Calculated properties

Within r²SCAN, Bi7Ru16AsO48 in Cm is found to have a formation energy of -1.1 eV atom⁻¹.